{"formula": "antimony oxysulfide", "sg": "P4/nmm, no. 129", "xc": "HSE06@PBE", "calculated band gap [eV]": 0.35}
{"formula": "ScGa3O6", "sg": "P-3m1, no. 164", "case": "at the lattice parameters of ScIn3O6", "xc": "GGA-PBE", "calculated smallest direct gap [eV]": 0.985}